Calculated properties

La3Rh2Sb3 [R-3m]; r2SCAN; heat of formation -1.17 eV atom⁻¹
Mg3TeO6 [R3]; r2SCAN+rVV10; bulk modulus 155 GPa
Co4Ga [R-3m]; r2SCAN; magnetic moment per atom 1.42 μB/atom
Mn2Co4SbAs [P4/mmm], (113) facet; r2SCAN; specific surface energy 1.69 J/m^2
FrRb2As [Fm-3m], (311) facet; r2SCAN; specific surface energy 0.14 J/m^2
Co5Ge [R32]; r2SCAN; magnetic moment per atom 1.37 μB/atom
Co4Sn5 [C2/m], spin polarization neglected; r2SCAN; atomic volume 17.2 Å3/atom
Zr2SnO5 [P2_1/c]; r2SCAN+rVV10; atomic volume 13.1 Å3/atom
Cu2CrVO4 [P2/m]; r2SCAN; atomic volume 11.0 Å3/atom
Ca2GaPN4 [I-4]; r2SCAN; magnetic moment per atom 0.00 μB/atom
CaIrAl2 [Cmcm]; linear response in LDA; Stoner factor (maximum value) 0.34
Y3Ni6N [C2/m]; r2SCAN; density ρ 7.06 g cm⁻³; energy above the lowest-energy combination of other phases 85 meV/atom; E_coh 5.09 eV atom⁻¹; density of states at the Fermi energy 0.61 per eV per atom